Task: estimate the optPBE-vdW result for neutral interstitial O in Ti2Rh6B (#225) (36-atom host supercell, chemical potentials taken from the elemental phases) (remark: doubtful: it includes the strain energy of another functional's geometry).
Answer: formation energy -0.08 eV

Q: What does WC give for a neutral Pt vacancy defect in ScRhPt2 (#123) (32-atom host supercell, chemical potentials taken from the elemental phases) (remark: doubtful: it includes the strain energy of another functional's geometry)?
A: The formation energy is 2.79 eV.